| Compound | Space group | System | Functional | Remark | Result |
|---|---|---|---|---|---|
| short-circuited Pt(111)/Hf0.5Zr0.5O2(111)/Pt(111) capacitor with the film in the ferroelectric Pca2_1 phase | - | 6 cation planes thick, ordered alloy, fcc Pt strained to fit the film, abrupt single-domain model, polarization counted from cubic fluorite, with 1 O added for each outermost cation at its top interface, polarized away from the top interface | LDA on r²SCAN+rVV10 geometries | not checked against measurements; an electrode reconstructed | out-of-plane electric field in the film (negative if it opposes the polarization) -3.9 MV/cm |
| β-ZrF4(100) carrying one extra ZrF4 formula unit | - | ligand transfer F* + SnCl4 → Cl* + SnFCl3, which hands Cl to the added Zr atom (originally bonded to 6 F), simulation cell with a 1.54 nm² cross-section parallel to the surface | r²SCAN+rVV10 | - | zero-point correction to the adsorption energy before reaction 0.05 eV; zero-point correction to the reaction energy (from the separated reactants to the separated products) 0.00 eV |
| an O vacancy with added N near the interface of amorphous Al2O3 on bixbyite In2O3(001) | - | 4.7 Å into the bixbyite In2O3 from interface 1 | HSE06 | one site in one model; shallow levels aren't counted; the defect moves or rebonds away from this site; includes a wider rearrangement of the stack; a more oxidized form may be more stable | stable charge with the Fermi level at the VBM of bixbyite In2O3 4 e |
| interstitial O near the interface of orthorhombic Hf0.5Zr0.5O2(100) on amorphous SiO2 | - | 0.2 Å into the orthorhombic Hf0.5Zr0.5O2 from interface 1, bonded to 1 Hf + 2 Zr at charge +1, bonded to 1 Hf + 2 Zr at charge -2 | HSE06 | one site in one model; a metastable level; the defect moves or rebonds away from this site; this method missed its lab check; includes rebonding | mass-weighted displacement ΔQ between the charge states (0/-1) 12.1 amu^½ Å |
| solid Lu(C11H24N3)(C5H5)2 (C11H24N3 has SMILES CC(C)[N-]C(=NC(C)(C)C)NC(C)C) | - | molecular crystal, space group Pbca, 8 formula units per primitive cell, hypothetical packing copied from the Yb analogue | rev-vdW-DF2 | this method missed its lab check on differences between like compounds; this functional's sublimation energies depend on the pseudopotentials | static sublimation energy (no vibrations) 139.3 kJ/mol; sublimation enthalpy at 298 K (estimated as the static energy minus 2RT) 134.4 kJ/mol; energy to separate the crystal into unrelaxed molecules 144.1 kJ/mol; energy change of a free molecule on relaxing from its shape in the crystal -4.8 kJ/mol |
| ZrCl4 on GaN(10-10) with every surface Ga bonded to one F and every surface N bonded to one H | - | coverage 1.01 × 10¹⁴ cm⁻², molecular state | RPBE-D3//r²SCAN+rVV10 | not checked against measurements; at best metastable, as a reacted form is lower in r2SCAN+rVV10 | adsorption energy (negative if bound) -1.23 eV |
| OH-saturated 4H-SiC(0001), each outermost Si carrying one OH | - | ordered monolayer of the silanetriol C11H26O3Si (O-H* + R-Si(OH)3 → O-Si(OH)2R* + H2O, R = undecyl), areal density 4.88 nm⁻², 2-molecule supercell | BEEF-vdW on rev-vdW-DF2 geometries | this kind of calculation missed its lab check; on the hexagonally stacked one of this polytype's two terraces; such changes were mostly too negative; the silanes aren't cross-linked; the uncoated slab has two close forms, which differ in work function | change in work function on coating (the step in the vacuum level, with no band bending) 0.64 eV |
| amorphous In-Ga oxide (In:Ga = 1:1) | - | O atom (bonded to 2 In and 1 Ga; 2.49 Å from the defect) at an O vacancy with one H 3.0 Å away (charge +1; as H on metal; the missing O was bonded to 2 In and 2 Ga; the metals nearest to the vacant site are In at 2.2 Å, Ga at 2.4 Å, Ga at 2.4 Å, In at 2.8 Å and Ga at 3.4 Å) | LAK on r²SCAN geometries | such values missed their lab check; a learned potential made the glass | quadrupole coupling C_Q of ¹⁷O 4.96 MHz |
| H-passivated Si(100)-(2×1), each dimer atom bonded to one H | - | reaction Si-H* + Co(iPr-amd)2 → Si-Co(iPr-amd)* + HiPr-amd (ligand exchange on a hydrogen-ended surface; iPr-amd = N,N'-diisopropylacetamidinato), cell cross-section 1.18 nm² parallel to the surface | transition-state theory on HSE06-D3(BJ)//r²SCAN+rVV10 | not checked against measurements; crowded by its periodic images; the products lie above the transition state | log10 of the rate constant of crossing the barrier in s⁻¹ (from the adsorbed state, 100 °C) 4.5; log10 of the rate constant of crossing the barrier in s⁻¹ (from the adsorbed state, 200 °C) 6.3; log10 of the rate constant of crossing the barrier in s⁻¹ (from the adsorbed state, 300 °C) 7.5; log10 of the rate constant of crossing the barrier in s⁻¹ (from the adsorbed state, 400 °C) 8.3 |
| cubic Sc2O3 | - | cadmium dopant on a scandium site (Cd_Sc), Wyckoff 8a site with 6 O neighbours, mean distance 2.12 Å, under the most favourable growth conditions, Δμ_Cd = -1.42 eV and Δμ_Sc = -8.01 eV relative to the elemental phases | r²SCAN with HSE06 band edges | a lower state may be missing; not checked against measurements | formation energy with Fermi level at valence band top (charge -1) 3.00 eV; formation energy with Fermi level in mid gap 0.16 eV |
| cadmium-doped wurtzite ZnO (8.33% of cation sites) | - | (0001) thin film, in-plane biaxial strain +2%, one Zn44Cd4O48 quasirandom supercell, homogeneous ferroelectric switching along the path through the planar h-BN-like configuration | HSE06 on r²SCAN+rVV10 geometries | - | calculated band gap (at the transition state) 2.62 eV |
| thermal ALD of Co on Co(0001) using Co(acac)2 and O2 | - | doses: 10 Pa for 2 s then 100 Pa for 10 s, with 5 s purges, acac: acetylacetonate | a mean-field microkinetic model on optB88-vdW//rev-vdW-DF2 (worse than guessing on published processes) | this model missed its lab check; the growth of metal is probably false, as such processes give oxides; the model has no sink for the precursor's carbon, so any that stays limits growth; no sign that the precursor is stable; saturation is unsure, as dense layers rebuild the surface | highest temperature of the ALD window (scanned from 50 to 400 °C) 400 °C |
| ordered InAs0.25P0.75 | #215 | bismuth dopant on a phosphorus site (Bi_P), alloy with an ordered atomic arrangement | r²SCAN+rVV10 | - | distance from the Bi atom to its nearest neighbour, In (charge 0) 2.81 Å; displacement of the Bi atom from the lattice site (charge 0) 0.00 Å |
| Ir(100) slab with a NH2 adsorbate layer | - | 1.19 nm² of surface per periodic cell | optB88-vdW//rev-vdW-DF2 | the surface itself rearranges; a forced packing, past saturation | mean formation energy per adsorbate (14.3 per nm², against NH3(g) and H2(g)) 0.07 eV |
| initially clean Al(110) with 1.1 Cl atoms added per nm² | - | recoil ejection of AlCl from the surface, kick along the outward normal to the group fragment of 1 Al and 1 Cl as a whole, which has 7 Al-Al bonds to the surface and whose Al lies 2.15 Å below the highest atom, 0.90 nm² cell at 0 K | r²SCAN molecular dynamics | not checked against measurements | outward kinetic energy left to the fragment of 1 Al and 1 Cl once it has escaped (estimated after a recoil of 2.704 eV) 0.05 eV; outward kinetic energy left to the fragment of 1 Al and 1 Cl once it has escaped (estimated after a recoil of 2.853 eV) 0.20 eV; outward kinetic energy left to the fragment of 1 Al and 1 Cl once it has escaped (estimated after a recoil of 3.681 eV) 1.04 eV |
| GaP (F-43m) with S on 6.25% of the P sites (1.5×10²¹ cm⁻³) | - | periodic array of neutral dopants, at the undoped r2SCAN lattice, no spin-orbit coupling | TASK on r²SCAN geometries | not checked against measurements | shift of the valence band edge on doping (aligned at the host's cores) -0.143 eV; spectral weight kept by the valence band edge 96 %; share of the valence band edge on S 2.6 %; shift of the conduction band edge on doping (aligned at the host's cores) -0.124 eV; spectral weight kept by the conduction band edge 88 %; share of the conduction band edge on S 5.3 % |
| amorphous In-Ga-Zn oxide (In:Ga:Zn = 4:1:1) | - | In atom (neighbours O at 2.12, 2.15, 2.18, 2.21 and 2.22 Å; H at 1.80 Å; nearest metal In at 3.00 Å; 1.8 Å from the defect) at an O vacancy with one H 4.0 Å away (charge -1; as H on metal; the missing O was bonded to 4 In; the metals nearest to the vacant site are In at 1.7 Å, In at 1.9 Å, In at 2.0 Å, Zn at 3.7 Å and Ga at 3.8 Å) | HSE06 ΔSCF on r²SCAN geometries | not checked against measurements; a learned potential made the glass; metals trap two of the electrons, and in HSE06 such forms are almost never as stable as charge +1; without the cell's charged background, about 0.2 eV higher per unit of positive charge | core-level In 3d binding-energy shift (relative to its element's mean in the defect-free film) -0.18 eV |
| amorphous indium gallium zinc oxide with an atomic ratio of In:Ga:Zn = 1:4:1 | - | O atom (bonded to 2 In, 1 Ga and 1 Zn; 2.78 Å from the defect) at an O vacancy (charge +2; the missing O was bonded to 3 In and 1 Ga; nearest metals In at 2.4 Å, In at 2.5 Å, In at 2.5 Å, Ga at 2.5 Å and Ga at 3.2 Å) | r²SCAN | not checked against measurements; a learned potential made the glass; includes a lasting rearrangement of the glass; without the cell's charged background, about 0.2 eV higher per unit of positive charge; with the core hole its sign may differ | initial-state O 1s binding-energy shift (relative to its element's mean in the defect-free film) 0.15 eV; initial-state O 1s binding-energy shift (relative to the same atom without the defect) -0.07 eV |
| HfSiO4 | I41/amd | Al on Si's site next to La on Hf's site, charge -1, spin 1/2, about C1 symmetry, nucleus: O with 1 Al at 1.69 Å, 1 Hf at 2.02 Å and 1 La at 2.35 Å, 2.47 Å from the atom with the most spin | HSE06 | - | principal ¹⁷O hyperfine value (smallest in size) 11.4 MHz; principal ¹⁷O hyperfine value (middle in size) 11.7 MHz; principal ¹⁷O hyperfine value (largest in size) -46.9 MHz; core-polarization part of the isotropic ¹⁷O hyperfine coupling 16.4 MHz |
| sapphire (Al2O3) | - | carbon–silicon defect pair (C_Al–Si_Al), q = -1, S = 1/2, approximately C1 symmetry | PBEsol on HSE06 geometries | - | net spin on all the Al atoms 0.03 electrons; net spin on all the C atoms 0.66 electrons; net spin on all the O atoms 0.30 electrons; net spin on all the Si atoms 0.01 electrons |
| tetragonal P42/nmc Hf0.25Zr0.75O2 with Gd substituting 6.25% of the cation sites and charge-compensating vacancies on 1.56% of the O sites | - | cell and ions relaxed to zero stress, single Zr23Hf7Gd2O63 SQS cell | PBEsol | not checked against measurements | shortest edge of the pseudocubic cell 5.089 Å; middle edge of the pseudocubic cell 5.098 Å; longest edge of the pseudocubic cell 5.163 Å |
| substitutional fluorine impurity (F_O) in amorphous InGaZnO4 prepared by melt quenching at 270 K/ps | - | O site, original bond lengths 1.93 Å (Zn), 2.06 Å (In), 2.13 Å (In) | HSE06 | a learned potential made the glass; not checked against measurements; one site in one model | Fermi level, counted upwards from the conduction band minimum, at which the ion takes two electrons and parts into a neutral O vacancy and a distant ion (charge +1) 0.80 eV |
| cleavage of the Si–O bond in the Al silicate model cluster SiF3-OAl(OH)2(H2O) by aqueous H3PO4 | - | 3 added explicit waters, c(etchant) = 1 mol/L, along the associative path | PBE0-D3(BJ)/SMD//B3LYP-D4 | this method missed its lab check; includes the metal's uptake of water; the metal may hold too few waters; forms with a further bridge, which can be much lower, were left out | Gibbs energy of the reactant complex relative to the separated reactants (25 °C) -20.4 kJ/mol; Gibbs energy of the first transition state relative to the separated reactants (Si-O forms and H transfer, 25 °C) 9.0 kJ/mol; Gibbs energy of the first intermediate relative to the separated reactants (adduct, 25 °C) -21.9 kJ/mol; Gibbs energy of the second transition state relative to the separated reactants (2 H transfers, 25 °C) 10.9 kJ/mol; Gibbs energy of the second intermediate relative to the separated reactants (adduct, 25 °C) -1.0 kJ/mol; Gibbs energy of the third transition state relative to the separated reactants (Si-O forms, 25 °C) 6.7 kJ/mol |
| O vacancy near the interface of HfO2/SiO2 on Si(001) (model 2) | - | 2.6 Å into the amorphous SiO2 from interface 1, the upper (001) face of Si against SiO2, total charge 0, reaction: Si-Si + H2O → Si-OH + H-Si | r²SCAN | one path at one site in one model; may include a change elsewhere in the stack; not checked against measurements | forward barrier 0.95 eV; reverse barrier 3.47 eV; reaction energy (final less initial state) -2.51 eV |
| Pd substituting for one Mo atom at a depth of 4.6 Å in Si-terminated hexagonal MoSi2(10-11) | - | - | rev-vdW-DF2 | - | height of Pd above the clean surface's top atoms -4.64 Å; displacement of Pd from the lattice site 0.10 Å; distance from Pd to the nearest Si 2.57 Å; distance from Pd to the nearest Mo 3.09 Å; Bader charge of Pd -0.57 e; largest displacement of a host atom 0.19 Å |
| amorphous indium gallium zinc oxide with an atomic ratio of In:Ga:Zn = 1:3:6 | - | O atom (bonded to 1 In, 1 Ga and 1 Zn; 2.96 Å from the defect) at an O vacancy (charge +2; the missing O was bonded to 1 Ga and 3 Zn; nearest metals Zn at 2.0 Å, Zn at 2.5 Å, Zn at 2.8 Å, Zn at 2.8 Å and Ga at 3.0 Å) | HSE06 on r²SCAN geometries | such values missed their lab check; a learned potential made the glass; includes a lasting rearrangement of the glass | quadrupole coupling C_Q of ¹⁷O 4.45 MHz |
| C1 Ta1 | #225 | vacancy-assisted antimony migration, substitutional on the C site, paired with V_C | PBEsol on r²SCAN geometries | not checked against measurements; activation energies built on it missed their lab check | migration barrier (in all three dimensions) 3.81 eV; top of the highest hop in which the guest moves (above the lowest guest-vacancy pair) 3.71 eV |
| monoclinic HfO2 | - | calcium–nitrogen defect pair (Ca_Hf–N_O), charge +3, at a 3-fold site of O, C1 symmetry, atom: the defect's N, with 3 O and 3 Hf as neighbours | r²SCAN | the structure may be metastable in r2SCAN | on-site force constant (stiffest axis, with all other atoms held) 37.7 eV/Å²; on-site force constant (middle axis, with all other atoms held) 26.4 eV/Å²; on-site force constant (softest axis, with all other atoms held) 19.8 eV/Å² |
| gallium zinc oxide (amorphous, 2 Ga per 1 Zn) | - | Zn atom (neighbours O at 1.94, 1.94, 1.99 and 2.03 Å; nearest metal Ga at 2.93 Å), pristine, quenched model 3 | HSE06 ΔSCF on r²SCAN geometries | not checked against measurements; a learned potential made the glass | core-level Zn 2p binding-energy shift (relative to its element's mean in the defect-free film) -0.30 eV |
| monoclinic ZrO2 | #14 | chlorine–nitrogen defect pair (Cl_O–N_O), charge +3, spin 1/2, on the O site with 3 Zr at a mean 2.09 Å and the O site with 3 Zr at a mean 2.09 Å, about C1 symmetry, nucleus: Cl with 4 Zr at 2.45 to 2.97 Å and 3 O at 2.62 to 2.80 Å, part of the defect, 2.99 Å from the atom with the most spin | DD-PBE0 on HSE06 geometries | the isotropic part lacks core polarization | isotropic ³⁵Cl hyperfine coupling a 4.08 MHz; axial ³⁵Cl hyperfine coupling b (A∥ = a + 2b) 1.28 MHz |
| amorphous indium gallium zinc oxide with an atomic ratio of In:Ga:Zn = 3:2:1 | - | In atom (with a share of the trapped electrons; neighbours O at 2.12, 2.24, 2.25, 2.34 and 2.36 Å; nearest metal In at 2.87 Å; 3.97 Å from the defect) at interstitial H (charge -1; as a hydroxyl; nearest metals Ga at 2.3 Å, Zn at 2.6 Å, In at 2.7 Å, Ga at 2.7 Å and Ga at 3.0 Å) | r²SCAN ΔSCF | not checked against measurements; a learned potential made the glass; it may ionize in a larger cell; metals trap two of the electrons, and in HSE06 such forms are almost never as stable as charge +1; without the cell's charged background, about 0.2 eV higher per unit of positive charge | core-level In 3d binding-energy shift (relative to its element's mean in the defect-free film) -0.53 eV |
| antimony substituted into the Σ9 (221)[1-10] symmetric tilt grain boundary of fcc copper | - | GB coverage: 1 Sb/(0.39 nm²), loading: tension along the GB normal, T: 0 K, lateral lattice: fixed, bicrystal: 80 sites, min. width: 5.1 Å, GB spacing: 12 Å | RPBE | not checked against measurements; usually a few % past an instability | ideal tensile strength (the highest normal stress) 10.1 GPa |